Simulation summary

r2SCAN gives Na4H4TeS3 [Cm, no. 8] a formation energy per atom of -0.57 eV/atom. HSE06 gives TaSnSi2CGe3 [Cm] an electronic density of states near the Fermi level (within about 0.2 eV) of 0.252 states/eV per atom. PET-MAD-S 1.6 (machine-learned potential) gives Zr3Cu4Ga2 [P-62m, no. 189] (remark: without LO-TO splitting) an ω_max(Γ) of 245 cm⁻¹. PBEsol predicts that LaAuS2 [R-3m, no. 166] has a static dielectric constant κ of 10.7. PBEsol predicts that Ti6Al2N [P-3m1] has a formation energy per atom of -0.71 eV/atom. PBEsol predicts that RaSrBr4 [R-3m, no. 166] (+2% biaxial strain in the (0001) plane) (remark: without LO-TO splitting) has an ω_max(Γ) of 124 cm⁻¹. r2SCAN gives arsenopyrite-type iridium pernitride a lowest optical phonon frequency at Γ (imaginary shown as negative) of 176.3 cm⁻¹. optB88-vdW gives LiAg2NbSe2S2 [P2, no. 3] a V/N of 28.5 Å^3/atom.